crystal & symmetry & case & method & refractive index at 954 nm & refractive-index anisotropy at 954 nm \\
\hline
Cu$_2$ZnGeSe$_4$ (copper zinc germanium selenide) & I-4 & gap: HSE06, wavelength: 954, thickness: 500 & r2SCAN with independent particles and HSE06's gap, at 954 nm & 3.43 & 0.053 \\